DFT results

CuAu-ordered Ga2AsP by G0W0 with the Wannier-Mott model (from r²SCAN) => G0W0-BSE energy of the first direct exciton 2.07 eV
Mg3MoO6 [R3] by G0W0 with the Bethe-Salpeter equation (from r²SCAN) => G0W0-BSE energy of the first direct exciton 3.32 eV, calculated exciton binding energy included in the optical gap 1.36 eV
AsTeS2 [P1] by G0W0 with the Wannier-Mott model (from r²SCAN) (remark: with the binding by the Wannier-Mott model) => G0W0-BSE energy of the first direct exciton 1.89 eV
Li2CaSiO4 (lithium calcium silicate) [I-42m] by G0W0 with the Bethe-Salpeter equation (from r²SCAN) => G0W0-BSE energy of the first direct exciton 8.27 eV, calculated exciton binding energy included in the optical gap 0.82 eV
Mg4ZnO5 [C2/m] by G0W0 with the Bethe-Salpeter equation (from r²SCAN) => G0W0-BSE energy of the first direct exciton 6.41 eV, calculated exciton binding energy included in the optical gap 0.64 eV
Mo2SeS3 [P2_1/m] by G0W0 with the Wannier-Mott model (from r²SCAN) (remark: with the binding by the Wannier-Mott model) => G0W0-BSE energy of the first direct exciton 1.75 eV
Zn3WN4 [Pmn21] by G0W0 with the Bethe-Salpeter equation (from r²SCAN) => G0W0-BSE energy of the first direct exciton 3.78 eV, calculated exciton binding energy included in the optical gap 0.29 eV
KGe3AsP2 [Pmc21] by G0W0 with the Wannier-Mott model (from r²SCAN) (remark: with the binding by the Wannier-Mott model) => G0W0-BSE energy of the first direct exciton 2.10 eV
Hf2N2S [P-3m1] by G0W0 with the Wannier-Mott model (from r²SCAN) (remark: with the binding by the Wannier-Mott model) => G0W0-BSE energy of the first direct exciton 2.97 eV
MgSnO3 [R3c] by G0W0 with the Bethe-Salpeter equation (from r²SCAN) => G0W0-BSE energy of the first direct exciton 4.68 eV, calculated exciton binding energy included in the optical gap 0.31 eV
MgGeO3 (magnesium metagermanate) [R3c] by G0W0 with the Bethe-Salpeter equation (from r²SCAN) => G0W0-BSE energy of the first direct exciton 5.22 eV, calculated exciton binding energy included in the optical gap 0.34 eV
Ba2CaO3 [P-3m1] by G0W0 with the Bethe-Salpeter equation (from r²SCAN) => G0W0-BSE energy of the first direct exciton 3.92 eV
tetragonal garnet calcium metagermanate by G0W0 with the Bethe-Salpeter equation (from r²SCAN) => G0W0-BSE energy of the first direct exciton 5.26 eV, calculated exciton binding energy included in the optical gap 0.39 eV
zinc-blende beryllium oxide by G0W0 with the Bethe-Salpeter equation (from r²SCAN) => G0W0-BSE energy of the first direct exciton 10.50 eV, calculated exciton binding energy included in the optical gap 0.64 eV
Li2PdO3 [C2/m] by G0W0 with the Bethe-Salpeter equation (from r²SCAN) => G0W0-BSE energy of the first direct exciton 2.44 eV
Cs2GaF5 [P4/mmm] by G0W0 with the Bethe-Salpeter equation (from r²SCAN) => G0W0-BSE energy of the first direct exciton 8.58 eV, calculated exciton binding energy included in the optical gap 1.61 eV